DFT results

HSE06 ΔSCF on r2SCAN+rVV10 geometries run on pristine surface of amorphous Al₂O₃, surface Al atom (bonded to 4 O; 1.8 Å below the surface's top heavy atom; one of 9 alike) (remark: one small patch, and a learned potential made the glass) finished: Al 2p3/2 binding energy shift relative to the substrate peak = 0.05 eV